Simulation summary

| Formula | Symmetry | Method | Energy of mixing from K2Po and Rb2Po in the Fm-3m structure [meV/atom] |
|---|---|---|---|
| KPoRb | I$\bar{4}$m2 | RPA@r2SCAN | 0.387 |